Calculations on interstitial B at the Σ3 (112)[1-10] symmetric tilt grain boundary in fluorite CoSi2 (one solute atom per 1.04 nm²) with RPBE (remark: not checked against measurements) yield a lowest segregation energy relative to an interstitial site in bulk CoSi$_2$ (negative = favored) of -1.41 eV.
Calculations on interstitial B at the Si-terminated CoSi$_2$(111) ∥ N-terminated WC-prototype TaN(0001) coincidence interface (interfacial solute density of one atom per 0.86 nm², 7:12 surface cells in coincidence at 10.9°, TaN side strained by -2.2% and -2.2%) with RPBE (remark: not checked against measurements; an idealized interface, with no sites tried inside the TaN; a lower structure may exist; the clean interface may be only metastable) yield a lowest segregation energy relative to an interstitial site in bulk CoSi$_2$ (negative = favored) of -2.91 eV.
Calculations on H_i at the CoSi$_2$(111)/3C-SiC(111) CSL interface (both surfaces Si-terminated) (interfacial solute density of one atom per 1.10 nm², 9:13 surface cells in coincidence at 13.9°, SiC side strained by 1.5% and 1.5%) with DFT (r2SCAN) (remark: not checked against measurements; an idealized interface, with no sites tried inside the SiC) yield a lowest segregation energy relative to an interstitial site in bulk CoSi$_2$ (negative = favored) of -1.13 eV.